Simulation summary

- Ge at the Σ11 (113)[1-10] symmetric tilt grain boundary in fcc Ir, one solute atom per 0.86 nm²: RPBE (remark: the same calculation in r2SCAN missed its lab check) segregation energy at the most stable site, relative to a substitutional site in bulk Ir (negative = favorable segregation) -0.54 eV
- Ag at the Ir(111)/β-Si$_3$N$_4$(0001) coincidence interface, most stable interstitial site, one solute atom per 1.60 nm², matched at 25:3 surface cells, rotated by 30°, Si$_3$N$_4$ strained by 3.2% and 3.2%: r²SCAN (remark: not checked against measurements; an idealized interface, with no sites tried inside the Si3N4) ΔE$_{seg}$ (bulk Ir substitutional reference, negative = exothermic segregation) -1.05 eV
- Co at the coincidence-site interface joining Ir(111) to TiN(001), most open Ir site, solute density 1/1.02 nm⁻², coincidence cell 16:11, twist 4.3°, ε(TiN) = 3.6%, 0.3%: r²SCAN (remark: not checked against measurements; an idealized interface, with no sites tried inside the TiN) ΔE$_{seg}$ (bulk Ir substitutional reference, negative = exothermic segregation) 0.02 eV
- Cu at the coincidence interface of Ir(111) with O-terminated α-quartz SiO2(0001), most stable interstitial site, one solute atom per 0.83 nm², matched at 13:4 surface cells, rotated by 13.9°, SiO2 strained by -0.4% and -0.4%: r²SCAN (remark: not checked against measurements; an idealized interface, with no sites tried inside the SiO2; the partner has distorted; may depend strongly on the coverage) ΔE$_{seg}$ (bulk Ir substitutional reference, negative = exothermic segregation) -1.00 eV